| Formula | Symmetry | Case | Functional | Remark | Electron affinity [eV] |
|---|---|---|---|---|---|
| Al2Ga2NP3 | R3m, #160 | (11-20) face, t_film = 3.7 Å | mBEEF | - | 3.5 |
| HfSr2S4 | Pbam, #55 | (100) face, t_film = 18.2 Å | rev-vdW-DF2 | - | 3.9 |
| CsSbF4 | C2, #5 | (100) face, t_film = 11.3 Å | DFT-LDA | - | 2.8 |
| CsBr3 | R-3m, #166 | (11-20) face, t_film = 6.4 Å | DFT-LDA | - | 4.8 |
| SrBa2B2O6 | C2/m, #12 | (100) face, t_film = 8.5 Å | r2SCAN meta-GGA | - | 0.7 |
| Ag2K2GeS4 | Fddd, #70 | (001) face, t_film = 10.4 Å | HSE12s | - | 2.4 |
| chalcopyrite CuBSe2 | - | (110) face, t_film = 9.3 Å | r2SCAN meta-GGA | - | 3.9 |
| HfSeTe | - | 2D form | HSE06 hybrid DFT | doubtful | 4.7 |